Computed values

| crystal | space group | functional | result |
|---|---|---|---|
| CdNa6O4 | P6_3mc | r2SCAN meta-GGA | dn_avg/dP -6.07 10⁻³ per GPa; stress-optical constant C_max 4 per TPa; highest AO figure of merit for longitudinal acoustic waves 2.26 10⁻¹⁵ s³/kg; max. Brillouin FOM (n⁷p²/ρv) 90.4 10⁻⁹ m² s/kg |
| K2NaBP2 | Immm | r2SCAN meta-GGA | dn_avg/dP 14.34 10⁻³ per GPa; stress-optical constant C_max 77.53 per TPa; highest AO figure of merit for longitudinal acoustic waves 23.4 10⁻¹⁵ s³/kg |
| cesium calcium iodide (CsCaI3) | Pm-3m | r2SCAN meta-GGA | dn_avg/dP 33.52 10⁻³ per GPa; stress-optical constant C_max 5.32 per TPa; highest AO figure of merit for longitudinal acoustic waves 20.5 10⁻¹⁵ s³/kg |
| ordered NaTa0.5Nb0.5O3 | R3 | r2SCAN+rVV10 | dn_avg/dP 3.87 10⁻³ per GPa; stress-optical constant C_max 20.9 per TPa; highest AO figure of merit for longitudinal acoustic waves 5.76 10⁻¹⁵ s³/kg; max. Brillouin FOM (n⁷p²/ρv) 481.4 10⁻⁹ m² s/kg |
| I7Li3Sr2 | C2/m | r2SCAN+rVV10 | dn_avg/dP 33.07 10⁻³ per GPa; stress-optical constant C_max 10.22 per TPa; highest AO figure of merit for longitudinal acoustic waves 34.5 10⁻¹⁵ s³/kg; max. Brillouin FOM (n⁷p²/ρv) 412 10⁻⁹ m² s/kg |
| AsKSe2 | C2/c | r2SCAN meta-GGA | dn_avg/dP 63.64 10⁻³ per GPa; highest AO figure of merit for longitudinal acoustic waves 152.04 10⁻¹⁵ s³/kg; max. Brillouin FOM (n⁷p²/ρv) 4809.8 10⁻⁹ m² s/kg |
| Cs2Se4Te | Cmcm | r2SCAN+rVV10 | dn_avg/dP 79.44 10⁻³ per GPa; stress-optical constant C_max 260.79 per TPa; highest AO figure of merit for longitudinal acoustic waves 1319.7 10⁻¹⁵ s³/kg; max. Brillouin FOM (n⁷p²/ρv) 10216 10⁻⁹ m² s/kg |
| MgIn2Se4 | Fd-3m | r2SCAN meta-GGA | dn_avg/dP -6.63 10⁻³ per GPa; stress-optical constant C_max 15.29 per TPa; highest AO figure of merit for longitudinal acoustic waves 5.42 10⁻¹⁵ s³/kg; max. Brillouin FOM (n⁷p²/ρv) 56.6 10⁻⁹ m² s/kg |
| Ba2IN | P-3m1 | r2SCAN+rVV10 | dn_avg/dP 18.80 10⁻³ per GPa; stress-optical constant C_max 99.1 per TPa; highest AO figure of merit for longitudinal acoustic waves 42.4 10⁻¹⁵ s³/kg; max. Brillouin FOM (n⁷p²/ρv) 639.1 10⁻⁹ m² s/kg |
| cesium tellurite (Cs2TeO3) | P-3 | r2SCAN+rVV10 | dn_avg/dP 23.96 10⁻³ per GPa; stress-optical constant C_max 10.32 per TPa; highest AO figure of merit for longitudinal acoustic waves 20.4 10⁻¹⁵ s³/kg; max. Brillouin FOM (n⁷p²/ρv) 181 10⁻⁹ m² s/kg |
| CsNbO2F2 | P31m | r2SCAN meta-GGA | dn_avg/dP 24.27 10⁻³ per GPa; stress-optical constant C_max 24.5 per TPa; highest AO figure of merit for longitudinal acoustic waves 71.9 10⁻¹⁵ s³/kg; max. Brillouin FOM (n⁷p²/ρv) 739.6 10⁻⁹ m² s/kg |
| CsRbSiTe3 | C2/m | r2SCAN+rVV10 | dn_avg/dP 87.00 10⁻³ per GPa; stress-optical constant C_max 67.5 per TPa; highest AO figure of merit for longitudinal acoustic waves 243.7 10⁻¹⁵ s³/kg; max. Brillouin FOM (n⁷p²/ρv) 1458 10⁻⁹ m² s/kg |
| AgLuS2 | R-3m | r2SCAN+rVV10 | dn_avg/dP 14.32 10⁻³ per GPa; stress-optical constant C_max 109.2 per TPa; highest AO figure of merit for longitudinal acoustic waves 56.42 10⁻¹⁵ s³/kg |
| Bi2ILuO4 | P4/mmm | r2SCAN meta-GGA | dn_avg/dP 8.76 10⁻³ per GPa; stress-optical constant C_max 17.92 per TPa; highest AO figure of merit for longitudinal acoustic waves 18.7 10⁻¹⁵ s³/kg |
| F3K | P4/mbm | r2SCAN+rVV10 | dn_avg/dP 20.21 10⁻³ per GPa; stress-optical constant C_max 290.7 per TPa; highest AO figure of merit for longitudinal acoustic waves 42.22 10⁻¹⁵ s³/kg; max. Brillouin FOM (n⁷p²/ρv) 1305.9 10⁻⁹ m² s/kg |
| CaSe4Y2 | I-42d | r2SCAN+rVV10 | dn_avg/dP 16.48 10⁻³ per GPa; stress-optical constant C_max 8.93 per TPa; highest AO figure of merit for longitudinal acoustic waves 22.25 10⁻¹⁵ s³/kg; max. Brillouin FOM (n⁷p²/ρv) 917 10⁻⁹ m² s/kg |
| cubic cesium lead tribromide | Pm-3m | r2SCAN+rVV10 | dn_avg/dP 46.34 10⁻³ per GPa; stress-optical constant C_max 68.2 per TPa; highest AO figure of merit for longitudinal acoustic waves 101.43 10⁻¹⁵ s³/kg; max. Brillouin FOM (n⁷p²/ρv) 1518.4 10⁻⁹ m² s/kg |
| rhombohedral CsGeCl3 | R3m | r2SCAN+rVV10 | dn_avg/dP 138.65 10⁻³ per GPa; stress-optical constant C_max 69.99 per TPa; highest AO figure of merit for longitudinal acoustic waves 391.9 10⁻¹⁵ s³/kg; max. Brillouin FOM (n⁷p²/ρv) 6003.7 10⁻⁹ m² s/kg |
| NBT (NaBiTi2O6) | R3 | r2SCAN+rVV10 | dn_avg/dP 8.44 10⁻³ per GPa; stress-optical constant C_max 47.9 per TPa; highest AO figure of merit for longitudinal acoustic waves 19.61 10⁻¹⁵ s³/kg; max. Brillouin FOM (n⁷p²/ρv) 876 10⁻⁹ m² s/kg |
| Cs2CdI2Cl2 | I4/mmm | r2SCAN+rVV10 | dn_avg/dP 33.98 10⁻³ per GPa; stress-optical constant C_max 16.71 per TPa; highest AO figure of merit for longitudinal acoustic waves 50.9 10⁻¹⁵ s³/kg; max. Brillouin FOM (n⁷p²/ρv) 332.4 10⁻⁹ m² s/kg |
| CsMgSb | P4/nmm | r2SCAN+rVV10 | dn_avg/dP 17.08 10⁻³ per GPa; stress-optical constant C_max 28.71 per TPa; highest AO figure of merit for longitudinal acoustic waves 34.3 10⁻¹⁵ s³/kg; max. Brillouin FOM (n⁷p²/ρv) 505.2 10⁻⁹ m² s/kg |
| CsGaSe2-mC16 | - | r2SCAN+rVV10 | dn_avg/dP 59.33 10⁻³ per GPa; highest AO figure of merit for longitudinal acoustic waves 130.3 10⁻¹⁵ s³/kg; max. Brillouin FOM (n⁷p²/ρv) 930 10⁻⁹ m² s/kg |
| AgFRaTe | P4/nmm | r2SCAN+rVV10 | dn_avg/dP 11.21 10⁻³ per GPa; highest AO figure of merit for longitudinal acoustic waves 16.08 10⁻¹⁵ s³/kg; max. Brillouin FOM (n⁷p²/ρv) 1259 10⁻⁹ m² s/kg |
| orthorhombic cesium lead trichloride | Pnma | r2SCAN+rVV10 | dn_avg/dP 24.92 10⁻³ per GPa; highest AO figure of merit for longitudinal acoustic waves 62.6 10⁻¹⁵ s³/kg; max. Brillouin FOM (n⁷p²/ρv) 650.3 10⁻⁹ m² s/kg |
| Ba2BiO6Sc | Fm-3m | r2SCAN meta-GGA | dn_avg/dP -3.06 10⁻³ per GPa; stress-optical constant C_max 3.42 per TPa; highest AO figure of merit for longitudinal acoustic waves 1.59 10⁻¹⁵ s³/kg; max. Brillouin FOM (n⁷p²/ρv) 61.3 10⁻⁹ m² s/kg |
| AuCs3I2 | P-3m1 | r2SCAN meta-GGA | dn_avg/dP 60.79 10⁻³ per GPa; stress-optical constant C_max 45 per TPa; highest AO figure of merit for longitudinal acoustic waves 87.6 10⁻¹⁵ s³/kg |
| HgZnCr2O8 | C2/m | r2SCAN meta-GGA | dn_avg/dP 13.16 10⁻³ per GPa; stress-optical constant C_max 92.09 per TPa; highest AO figure of merit for longitudinal acoustic waves 59.16 10⁻¹⁵ s³/kg; max. Brillouin FOM (n⁷p²/ρv) 1412.4 10⁻⁹ m² s/kg |
| RaBaNH | R-3m | r2SCAN+rVV10 | dn_avg/dP 36.26 10⁻³ per GPa; stress-optical constant C_max 62.63 per TPa; highest AO figure of merit for longitudinal acoustic waves 104.2 10⁻¹⁵ s³/kg; max. Brillouin FOM (n⁷p²/ρv) 2690.9 10⁻⁹ m² s/kg |
| tellurite (tellurium dioxide) | - | r2SCAN+rVV10 | dn_avg/dP 40.79 10⁻³ per GPa; stress-optical constant C_max 46.76 per TPa; highest AO figure of merit for longitudinal acoustic waves 104.8 10⁻¹⁵ s³/kg; max. Brillouin FOM (n⁷p²/ρv) 1716.3 10⁻⁹ m² s/kg |
| CaF6Te | P1 | r2SCAN meta-GGA | dn_avg/dP 20.37 10⁻³ per GPa; highest AO figure of merit for longitudinal acoustic waves 14.86 10⁻¹⁵ s³/kg; max. Brillouin FOM (n⁷p²/ρv) 192.6 10⁻⁹ m² s/kg |
| Rb2HgO2 | I4/mmm | r2SCAN meta-GGA | dn_avg/dP 16.49 10⁻³ per GPa; stress-optical constant C_max 10.43 per TPa; highest AO figure of merit for longitudinal acoustic waves 11.1 10⁻¹⁵ s³/kg |
| Pr2Hf2O7 | Fd-3m | r2SCAN meta-GGA | dn_avg/dP 0.62 10⁻³ per GPa; stress-optical constant C_max 5.35 per TPa; highest AO figure of merit for longitudinal acoustic waves 0.65 10⁻¹⁵ s³/kg; max. Brillouin FOM (n⁷p²/ρv) 32.7 10⁻⁹ m² s/kg |